First-principles data

Formula; Space group; Functional; Remark; Formation energy from the elements [eV/atom]
Sc2Hf3N4; P-3m1, No. 164; DFT-r2SCAN; -; -1.90
TiNbPt14; P-1, No. 2; DFT-PBEsol; -; -0.43
PdAgZnAl; P-43m, No. 215; AM05; doubtful: it includes the strain energy of another functional's geometry; -0.42
V2PdLi; P4/mmm; DFT-HSE06; -; 0.06
Co4Pt5Cd; P4/mmm, No. 123; DFT-r2SCAN; -; -0.17
NaBCl4; Cmcm, No. 63; PET-MAD-S 1.6 (machine-learned potential); -; -1.43
Fe2NiIrGe8; Immm, No. 71; DFT-r2SCAN; -; 0.06
C12H12F12; P-1, No. 2; rVV10; -; -0.87
Zn3SSeTe; Imm2, No. 44; DFT-r2SCAN; doubtful: it includes the strain energy of another functional's geometry; -0.77
Zr2IrNi3; R-3m, No. 166; RPA@r2SCAN; -; -0.55
YTaIr2Sb2; Pmn2_1, No. 31; DFT-r2SCAN; -; -0.89
Au4In3Sn3Sb2; R3m, No. 160; MS1; doubtful: it includes the strain energy of another functional's geometry; -0.21
HfZrVTe6; R3; r2SCAN+D3(BJ); -; -0.81
Na2RbAsF6; Fm-3m; DFT-r2SCAN; -; -2.38
WCu2Zn; P4/mmm, No. 123; r2SCAN-L; -; 0.14
IrNiCoCu; P3m1, No. 156; DFT-r2SCAN; -; 0.07
CdPb3Se4; I-42m, No. 121; MACE-MPA-0 (machine-learned potential); -; -0.44
Sn2Zn5Se2Te5; R3m; DFT-PBEsol; -; -0.30
Sc2Zr3N4; P-3m1, No. 164; vdW-DF3-opt1; -; -1.91
RhCo3Ni2Al6; I4/mmm; MACE-MPA-0 (machine-learned potential); -; -0.68
NbIr; P2/m; DFT (LDA); doubtful: it includes the strain energy of another functional's geometry; -0.52
Fe2NiPdTe8; C2/m, No. 12; DFT-r2SCAN; doubtful: it includes the strain energy of another functional's geometry; -0.11
ordered CoNiSn0.5Ge0.5; Pmc2_1, No. 26; DFT-r2SCAN; doubtful: it includes the strain energy of another functional's geometry; -0.03
LaPdCuZn; R3m, No. 160; vdW-DF3-opt2; doubtful: it includes the strain energy of another functional's geometry; -0.49